[LDA] TiTe (#129), neutral carbon interstitial defect (C_{i}), 32-atom supercell: density of states within about 0.4 eV of the Fermi level = 0.793 states/eV per atom
[r2SCAN] Ba2TiNbO6 (#225) (remark: doubtful): density of states within about 0.4 eV of the Fermi level = 0.212 states/eV per atom
[SOGGA] Pt3Cu5 (#166): density of states within about 0.4 eV of the Fermi level = 0.546 states/eV per atom
[HISS] EuMg2Sb2 (#164), arsenic substitutional on antimony (As_{Sb}), 16.7% As doping: density of states within about 0.4 eV of the Fermi level = 0.001 states/eV per atom, net spin moment of the cell = 21 μB, largest spin moment on one atom = 6.995 μB
[rev-vdW-DF2] AgCuZnGeTe4 (#82): density of states within about 0.4 eV of the Fermi level = 0.217 states/eV per atom
[TM] Nb2MoWB2 (#6): density of states within about 0.4 eV of the Fermi level = 0.334 states/eV per atom
[r2SCAN] Pd6AuIn8 (#148), neutral vacant palladium site (Va_{Pd}), 30-atom supercell: density of states within about 0.4 eV of the Fermi level = 0.362 states/eV per atom
[PBEsol] NiPd2Fe (#123): density of states within about 0.4 eV of the Fermi level = 0.956 states/eV per atom, spin polarisation near the Fermi level = -60.28 %, largest spin moment on one atom = 3.206 μB
[r2SCAN] Ca2Zn3GaGe4 (#21), bismuth substitutional on germanium (Bi_{Ge}) (site 1 of 3), 1 of 12 replaced: density of states within about 0.4 eV of the Fermi level = 0.199 states/eV per atom
[PBEsol] L12 PtCu3, scandium substitutional on platinum (Sc_{Pt}), 1 of 8 replaced: density of states within about 0.4 eV of the Fermi level = 0.405 states/eV per atom
[HSE06] NbPb2 (Fddd): density of states within about 0.4 eV of the Fermi level = 0.441 states/eV per atom
[LDA] CrPd5P (P4/mmm), Se substituting for P, 1 in 4: density of states within about 0.4 eV of the Fermi level = 0.737 states/eV per atom, spin polarisation near the Fermi level = 70.41 %, net spin moment of the cell = 13.56 μB, largest spin moment on one atom = 3.070 μB